Simulation summary

At the MACE-MPA-0 (machine-learned potential) level, Hf2CrN3 (space group Immm) shows a wavenumber of the lowest-lying optical phonon at the Brillouin zone centre (negative if imaginary) of 105.7 1/cm.